Calculated properties

CaNiF6 (space group R-3), +4.5% uniaxial strain along [1-100], other dimensions held; DD-r2SCANH; computed band gap 6.82 eV